DFT results

DFT-r2SCAN gives MgAl3SiO6(BO3) in Pnma a vibrational free energy (50 K) of 101 meV/atom, a vibrational free energy (100 K) of 100 meV/atom, a vibrational free energy (200 K) of 96 meV/atom, a vibrational free energy (298 K) of 87 meV/atom, a vibrational free energy (600 K) of 30 meV/atom and a vibrational free energy (1000 K) of -97 meV/atom.